Computed values

According to PBEsol, BaCd2P2 [P-3m1] has a minimum optical phonon frequency ω_min at the Γ point (imaginary modes negative) of 68.34 cm^-1.